First-principles data

| compound | case | theory | remark | segregation energy of barium relative to its mid-film position, negative means favorable [eV per Ba] |
|---|---|---|---|---|
| slab model of the monoclinic Hf$_{0.5}$Zr$_{0.5}$O$_{2}$ (001) surface (P21/c, free-standing, 6 cation layers) | Hf/Zr alternating planes, 2×1 cell, bare surfaces, 1 Ba_Hf and 1 V_O per 53 Å² cell, dopants in the surface cation layer of the face whose vacuum level was lower before doping | r²SCAN on r²SCAN+rVV10 geometries | the same calculation in r2SCAN+rVV10 missed its lab check; includes a lasting rearrangement of the host | -3.302 |